* SnPtSe₄ (space group P2/m), ultrathin sheet, 1 monolayer: PET-OMat-S (machine-learned potential) (remark: doubtful: it includes the strain energy of another functional's geometry) formation energy -0.4 eV/atom
* BiSb₃SeTe₅ (space group Cm), neutral Te-on-Sb antisite (Te_{Sb}) (site 1 of 3), 30-atom supercell: PBE+D3(BJ) calculated gap between filled and empty levels 0.000 eV
* ordered Sn₀.₇₅Si₀.₂₅ (space group P-4m2), neutral Sn self-interstitial (Snᵢ), 32-atom supercell: DFT (PBE) calculated gap between filled and empty levels 0.000 eV
* ordered InAs₀.₆Sb₀.₄ (space group I-4m2): PET-OMAD-S (machine-learned potential) elastic constant C44 29.64 GPa, Poisson's ratio (Hill average) 0.303, Vickers hardness (empirical estimate) 3.234 GPa, longitudinal speed of sound in a polycrystal 3.664 km/s, transverse speed of sound in a polycrystal 1.949 km/s, elastic Debye temperature 207.1 K
* Pb6S5Se (space group P-3m1): DFT (PBEsol) (remark: doubtful: the gap is so narrow that the bands may be inverted) electron effective mass 0.12 m_e
* NbP₂O₇ (space group Pa-3), vanadium atom occupying a Nb lattice site, substituted fraction x = 1/4: DFT (PBEsol) net spin moment of the cell 2.12 μB
* Pb2Sn4S3Se3 (space group Pm), neutral Sn-on-Pb antisite (next to 4 S and 2 Se), 24-atom cell: DFT (PBEsol) mean outward shift of the defect site's first shell of neighbours -0.051 Å, largest shift of a host atom 0.103 Å
* EuCuAs (space group P6₃/mmc), neutral vacancy on the As sublattice (V_{As}), 24-atom supercell: DFT-LDA net spin moment of the cell 56.15 μB, largest spin moment on one atom 6.555 μB